Computed values

Pb2AgCuN2O2 (Pm, monoclinic) / HSE06 (remark: doubtful: it relaxed to a cell whose proportions differ from the given one's by over 8%) / calculated energy band gap: 0.0 eV
ScBrI2 (C2/m, monoclinic), at a pressure of 1.5 GPa / DSH / calculated minimum direct band gap: 3.027 eV
Ni4RuTa (F-43m, cubic) / HSE06 (remark: doubtful; without LO-TO splitting) / highest Γ-point phonon frequency: 419 cm⁻¹
ordered Ta0.2Nb0.8 (R-3m, rhombohedral), constrained to the TaMo4 lattice / MACE-MPA-0 (machine-learned potential) (remark: without LO-TO splitting) / highest Γ-point phonon frequency: 250 cm⁻¹
WC-type NbN, +3.6% shear, axes [11-20] and [0001] / PBEsol+DMFT / largest long-lived d-shell local moment in the paramagnetic state: 0.044 μB / maximum equal-time d-shell moment: 1.568 μB / mass enhancement m*/m: 1.079
BiYNa2Te4 (P2/m, monoclinic), (100) in-plane biaxial strain of -2% / PET-OMAD-S+D3(BJ) (machine-learned potential) / volume: 29 Å³/atom
La2ZnCd (Pmm2), on the lattice of La2ZnIn / r2SCAN / average nearest-neighbor distance: 3.278 Å / average distance from the Cd site to its 12 nearest neighbors: 3.435 Å
ThK2Br6 (P-31m, trigonal) / rVV10 / lowest Γ-point phonon frequency excluding acoustic modes (imaginary reported as negative): -25.43 cm⁻¹
CuSi2 (Fm-3m, cubic) / AM05 / volume: 15 Å³/atom
Ga4P3As (P3m1), +0.5% biaxial strain in the (11-20) plane / PBEsol / lowest Γ-point phonon frequency excluding acoustic modes (imaginary reported as negative): 54.81 cm⁻¹
WTiCAs (P6_3mc, hexagonal) / r2SCAN / volume: 13 Å³/atom
Nb2TaTiGe2 (P4mm, tetragonal) / PBEsol / E_f: -0.4 eV/atom